First-principles data

Zr$_{3}$PtS$_{8}$ (R$\bar{3}$m), neutral oxygen in an interstitial position, 24-atom cell, from the pure elements
functional: r2SCAN+rVV10
remark: doubtful: it includes the strain energy of another functional's geometry
defect formation energy: 2.27 eV

(100) LiFeP surface (P4/nmm), 7.3 Å film
functional: WC
remark: doubtful: it includes the strain energy of another functional's geometry
surface energy: 1.84 J/m2

Al4B4N4As3P (P-6m2)
functional: PBE+D3(BJ)
remark: doubtful
elastic constant C44: 9.67 GPa
Poisson's ratio (Hill average): 0.248

BaFeCoAs$_{2}$ (I$\bar{4}$m2)
functional: MACE-MPA-0 (machine-learned potential)
lowest optical phonon at the zone centre (negative if imaginary): 97.21 cm⁻¹

(010) CrB$_{4}$ surface (Pnnm), 10.9 Å film
functional: DFT (LDA)
remark: doubtful: it includes the strain energy of another functional's geometry
surface energy: 4.70 J/m2

LiFeO$_{2}$ (R$\bar{3}$m)
functional: PET-OMat-S (machine-learned potential)
volume: 8.7 Å³/atom

Be$_{2}$LaScO$_{5}$ (Cc)
functional: revTPSS
calculated band gap: 4.36 eV

LiAuI$_{4}$ (P2$_{1}$/c), isolated sheet, 2 layers
functional: PBE+D3(BJ)
cleavage energy: 0.31 J/m2

6R-CaSi$_{2}$, gallium replacing silicon (site 1 of 2), 1 in 16
functional: DFT-PBEsol
remark: doubtful
substitution energy: -0.10 eV

In$_{5}$GaP$_{3}$As$_{3}$ (Cm)
functional: revPBE
remark: doubtful: the gap is so narrow that the bands may be inverted
mean electron mass: 0.03 m_e

SnCSi$_{4}$ (P1)
functional: PET-OMAD-S (machine-learned potential)
shear modulus (Hill average): 53.12 GPa
Young's modulus (Hill average): 135.1 GPa
highest zone-centre vibration of the computed cell: 730.1 cm⁻¹
energy of mixing from SnSi2 and CSi2 in the Cm structure: 40.70 meV/atom
Poisson's ratio (Hill average): 0.272
longitudinal speed of sound in a polycrystal: 6.724 km/s

(100) TiNbO$_{4}$ surface (I$\bar{4}$m2), 3.9 Å film
functional: PET-OMat-S (machine-learned potential)
surface energy: 0.52 J/m2